{"compound": "Mg8ZnN6", "space_group": "P63/mcm, hexagonal", "system": "Tl-for-Zn substitution", "method": "the study of a defect (r2SCAN, against HSE06's band edges)", "formation energy of the defect with the Fermi level at mid-gap, under growth conditions that favour it [eV]": 2.32}
{"compound": "MgZn2Te3", "space_group": "Cc", "system": "interstitial Na", "method": "the study of a defect (r2SCAN+rVV10, against HSE06's band edges)", "formation energy of the defect with the Fermi level at mid-gap, under growth conditions that favour it [eV]": 0.85, "formation energy of the interstitial with the Fermi level at midgap, referenced to the pure element [eV]": -0.33}
{"compound": "wurtzite BeO", "space_group": "P63mc", "system": "interstitial Si", "method": "the study of a defect (r2SCAN, against HSE06's band edges)", "formation energy of the defect with the Fermi level at mid-gap, under growth conditions that favour it [eV]": 11.86, "formation energy of the interstitial with the Fermi level at midgap, referenced to the pure element [eV]": 11.86}
{"compound": "BiSb7Te12", "space_group": "C2/m", "system": "Fe on Sb's site", "method": "the study of a defect (r2SCAN+rVV10, against HSE06's band edges)", "formation energy of the defect with the Fermi level at mid-gap, under growth conditions that favour it [eV]": 0.37}
{"compound": "β-gallium sesquioxide", "system": "Co in an interstitial position", "method": "the study of a defect (r2SCAN, against HSE06's band edges)", "formation energy of the defect with the Fermi level at mid-gap, under growth conditions that favour it [eV]": 1.85, "formation energy of the interstitial with the Fermi level at midgap, referenced to the pure element [eV]": 1.85}
{"compound": "CaMgTi2O6", "space_group": "R3, rhombohedral", "system": "Na in an interstitial position", "method": "the study of a defect (r2SCAN, against HSE06's band edges)", "formation energy of the defect with the Fermi level at mid-gap, under growth conditions that favour it [eV]": 0.51, "formation energy of the interstitial with the Fermi level at midgap, referenced to the pure element [eV]": -0.17}
{"compound": "Y3BiO6", "space_group": "R-3", "system": "interstitial Mn", "method": "the study of a defect (r2SCAN, against HSE06's band edges)", "formation energy of the defect with the Fermi level at mid-gap, under growth conditions that favour it [eV]": 3.43, "formation energy of the interstitial with the Fermi level at midgap, referenced to the pure element [eV]": 1.21}
{"compound": "cristobalite-type BAsO4", "space_group": "I-4", "system": "Ge on As's site", "method": "the study of a defect (r2SCAN, against HSE06's band edges, with one trapped carrier's self-interaction removed)", "formation energy of the defect with the Fermi level at mid-gap, under growth conditions that favour it [eV]": 1.10}
{"compound": "low clinoenstatite magnesium metasilicate", "system": "Zn in an interstitial position", "method": "the study of a defect (r2SCAN, against HSE06's band edges)", "formation energy of the defect with the Fermi level at mid-gap, under growth conditions that favour it [eV]": 2.42, "formation energy of the interstitial with the Fermi level at midgap, referenced to the pure element [eV]": 2.42}
{"compound": "kyanite (Al2SiO5)", "system": "O self-interstitial", "method": "the study of a defect (r2SCAN, against HSE06's band edges)", "formation energy of the defect with the Fermi level at mid-gap, under growth conditions that favour it [eV]": 4.09, "formation energy of the interstitial with the Fermi level at midgap, referenced to the pure element [eV]": 2.99}
{"compound": "BiInTe3", "space_group": "P21/m, monoclinic", "system": "Be in an interstitial position", "method": "the study of a defect (r2SCAN+rVV10, against HSE06's band edges)", "formation energy of the defect with the Fermi level at mid-gap, under growth conditions that favour it [eV]": 0.67, "formation energy of the interstitial with the Fermi level at midgap, referenced to the pure element [eV]": 0.00}
{"compound": "PbCl2-type BaBrCl", "space_group": "Pnma", "system": "interstitial H", "method": "the study of a defect (r2SCAN+rVV10, against HSE06's band edges)", "formation energy of the defect with the Fermi level at mid-gap, under growth conditions that favour it [eV]": 2.15}
{"compound": "alpha-dibismuth trimolybdenum dodecaoxide", "system": "Ga-for-Bi substitution", "method": "the study of a defect (r2SCAN, against HSE06's band edges)", "formation energy of the defect with the Fermi level at mid-gap, under growth conditions that favour it [eV]": 1.44}
{"compound": "zinc-blende magnesium selenide", "system": "Ru-for-Mg substitution", "method": "the study of a defect (r2SCAN+rVV10, against HSE06's band edges)", "formation energy of the defect with the Fermi level at mid-gap, under growth conditions that favour it [eV]": 2.74}
{"compound": "Cd2ZnTe3", "space_group": "Cc", "system": "Ag on Cd's site", "method": "the study of a defect (r2SCAN+rVV10, against HSE06's band edges)", "formation energy of the defect with the Fermi level at mid-gap, under growth conditions that favour it [eV]": 0.13, "defect formation energy E_f (most stable site, EF at mid-gap, growth conditions favoring the defect) [eV]": 0.13}
{"compound": "Ba3SnO4", "space_group": "Pmn21, orthorhombic", "system": "K-for-Ba substitution", "method": "the study of a defect (r2SCAN, against HSE06's band edges, with one trapped carrier's self-interaction removed)", "formation energy of the defect with the Fermi level at mid-gap, under growth conditions that favour it [eV]": -0.19}
{"compound": "chalcopyrite ZnGeSb2", "system": "Na in an interstitial position", "method": "the study of a defect (r2SCAN, against HSE06's band edges)", "formation energy of the defect with the Fermi level at mid-gap, under growth conditions that favour it [eV]": 0.91, "formation energy of the interstitial with the Fermi level at midgap, referenced to the pure element [eV]": -0.03}
{"compound": "α-As2Te3", "space_group": "C2/m", "system": "interstitial Ga", "method": "the study of a defect (r2SCAN+rVV10, against HSE06's band edges)", "formation energy of the defect with the Fermi level at mid-gap, under growth conditions that favour it [eV]": 1.66, "formation energy of the interstitial with the Fermi level at midgap, referenced to the pure element [eV]": 0.68}
{"compound": "Sn2GeSi", "space_group": "I-42d, tetragonal", "system": "Ti-for-Sn substitution", "method": "the study of a defect (r2SCAN, against HSE06's band edges)", "formation energy of the defect with the Fermi level at mid-gap, under growth conditions that favour it [eV]": 2.63}
{"compound": "Mg2TeSe", "space_group": "R3m, rhombohedral", "system": "Tl-for-Mg substitution", "method": "the study of a defect (r2SCAN+rVV10, against HSE06's band edges, with one trapped carrier's self-interaction removed)", "formation energy of the defect with the Fermi level at mid-gap, under growth conditions that favour it [eV]": 0.86}
{"compound": "thortveitite-type indium pyrosilicate", "system": "Mn in an interstitial position", "method": "the study of a defect (r2SCAN, against HSE06's band edges)", "formation energy of the defect with the Fermi level at mid-gap, under growth conditions that favour it [eV]": 0.15, "formation energy of the interstitial with the Fermi level at midgap, referenced to the pure element [eV]": -0.61}
{"compound": "Mg2SnGeN4", "space_group": "Pmn21, orthorhombic", "system": "Mg self-interstitial", "method": "the study of a defect (r2SCAN, against HSE06's band edges)", "formation energy of the defect with the Fermi level at mid-gap, under growth conditions that favour it [eV]": 2.08, "formation energy of the interstitial with the Fermi level at midgap, referenced to the pure element [eV]": 0.78}
{"compound": "Sn3GeTe4", "space_group": "R3m, rhombohedral", "system": "Co in an interstitial position", "method": "the study of a defect (r2SCAN+rVV10, against HSE06's band edges)", "formation energy of the defect with the Fermi level at mid-gap, under growth conditions that favour it [eV]": 1.99, "formation energy of the interstitial with the Fermi level at midgap, referenced to the pure element [eV]": 1.53}
{"compound": "Cu2HgSnS4", "space_group": "I-42m, tetragonal", "system": "Cl in an interstitial position", "method": "the study of a defect (r2SCAN, against HSE06's band edges)", "formation energy of the defect with the Fermi level at mid-gap, under growth conditions that favour it [eV]": 2.67, "formation energy of the interstitial with the Fermi level at midgap, referenced to the pure element [eV]": 1.21}